First-principles data

## orthorhombic Mg2CdHg2Te5 (space group F222, no. 22)
DFT-r2SCAN results
energy relative to the C222 order: -2.870 meV/atom

## orthorhombic Ta2Ni3PdAu2 (space group Ibam, no. 72), Ibam ordering, 25% unlike pairs
DFT (LDA) results
remark: doubtful: it includes the strain energy of another functional's geometry
energy relative to the C222 order: -36.84 meV/atom

## Ca2Al3Ga5 (space group Amm2)
DFT (LDA) results
remark: doubtful: it includes the strain energy of another functional's geometry
energy relative to the C222 order: 69.36 meV/atom

## orthorhombic TaNb2Si6 (space group I2_12_12_1, no. 24), I212121 ordering, 33% unlike pairs
PET-MAD-S 1.6 (machine-learned potential) results
energy relative to the C222 order: 0.014 meV/atom

## monoclinic In2Ga3AlAs6 (space group C2, no. 5), C2 ordering, 36% unlike pairs
PET-OMat-S (machine-learned potential) results
energy relative to the C222 order: -0.713 meV/atom

## Zn3STe2 (space group I212121)
DFT-r2SCAN results
energy relative to the C222 order: 7.326 meV/atom